We ran DFT-r2SCAN on PtAl [C2/m, monoclinic] and found that its average QTAIM atomic volume of Pt is 24.0 Å3 and its average QTAIM atomic volume of Al is 5.2 Å3.

We ran DFT-r2SCAN on VRh4Pt [Cmmm, orthorhombic] and found that its average QTAIM atomic volume of V is 8.9 Å3, its average QTAIM atomic volume of Rh is 14.4 Å3 and its average QTAIM atomic volume of Pt is 16.4 Å3.

We ran r²SCAN+rVV10 on Fr5PaSe5 [C2/m, monoclinic] and found that its average QTAIM atomic volume of Fr is 43.3 Å3, its average QTAIM atomic volume of Pa is 21.2 Å3 and its average QTAIM atomic volume of Se is 41.5 Å3.

When K3Bi2ScSe6 [C2/m] is calculated with r²SCAN+rVV10, the average QTAIM atomic volume of K is 21.4 Å3, the average QTAIM atomic volume of Bi is 23.6 Å3, the average QTAIM atomic volume of Sc is 11.2 Å3 and the average QTAIM atomic volume of Se is 36.7 Å3.

We ran DFT-r2SCAN on SrRu2Ge3 [Cmcm, orthorhombic] and found that its average QTAIM atomic volume of Sr is 18.8 Å3, its average QTAIM atomic volume of Ru is 18.7 Å3 and its average QTAIM atomic volume of Ge is 18.2 Å3.

When Na2Pb3ThTe6 [C2/m, monoclinic] is calculated with r²SCAN+rVV10, the average QTAIM atomic volume of Na is 10.2 Å3, the average QTAIM atomic volume of Pb is 27.5 Å3, the average QTAIM atomic volume of Th is 24.4 Å3 and the average QTAIM atomic volume of Te is 46.0 Å3.

When Ba5As3 [P63/mcm, hexagonal] is calculated with r²SCAN+rVV10, the average QTAIM atomic volume of Ba is 31.3 Å3 and the average QTAIM atomic volume of As is 43.6 Å3.

We ran DFT-r2SCAN on BaMgIrAl2 [P4/mmm, tetragonal] and found that its average QTAIM atomic volume of Ba is 29.4 Å3, its average QTAIM atomic volume of Mg is 8.8 Å3, its average QTAIM atomic volume of Ir is 52.2 Å3 and its average QTAIM atomic volume of Al is 14.2 Å3.